First-principles data

Compound	Symmetry	Functional	High-frequency dielectric constant ε∞ (r2SCAN)
monoclinic calcium tin sulfide (CaSn3S4)	No. 6	r2SCAN	13.43
BaWN3	P21/c	r2SCAN	7.12